DFT results

Q: What does SOGGA11 give for Cd3MgS2Se2 (Cmmm, no. 65)?
A: The energy of formation is -0.73 eV/atom.